* CsKGeTeS$_{2}$ (space group C2/m, #12): r²SCAN+rVV10 band centre from the valence band top (filled shells, S 3p) -2.22 eV